{"compound": "spinel Ni3S4", "system": "gallium replacing nickel (6-fold site), 8.33% Ga", "method": "PBE", "density of states within about 0.4 eV of the Fermi level [states/eV per atom]": 0.603}
{"compound": "MgPd5P", "space_group": "P4/mmm", "system": "cadmium replacing magnesium, 1 in 4", "method": "PBE", "density of states within about 0.4 eV of the Fermi level [states/eV per atom]": 0.327}
{"compound": "AlZr", "space_group": "P-6m2", "method": "optB88-vdW", "density of states within about 0.4 eV of the Fermi level [states/eV per atom]": 0.996}
{"compound": "HfWO4", "space_group": "Pc", "system": "nitrogen replacing oxygen (site 4 of 4), 1 in 16", "method": "PBEsol", "density of states within about 0.4 eV of the Fermi level [states/eV per atom]": 0.359}
{"compound": "Ti3NiSi4", "space_group": "Pm", "system": "germanium replacing silicon (10-fold site), 12.5% Ge", "method": "PBEsol", "density of states within about 0.4 eV of the Fermi level [states/eV per atom]": 0.521}
{"compound": "Cd2Sn2Hg4Te7S", "space_group": "I4/mmm", "method": "PBEsol", "density of states within about 0.4 eV of the Fermi level [states/eV per atom]": 0.353}
{"compound": "SiC", "space_group": "I4/mmm", "system": "neutral vacancy on the silicon sublattice, under +2% of biaxial strain in the (001) plane, 32-atom cell", "method": "GFN1-xTB (tight binding)", "density of states within about 0.4 eV of the Fermi level [states/eV per atom]": 0.353}
{"compound": "ThGe2", "space_group": "Cmmm", "system": "barium replacing thorium, 10% Ba", "method": "PBEsol", "density of states within about 0.4 eV of the Fermi level [states/eV per atom]": 0.433}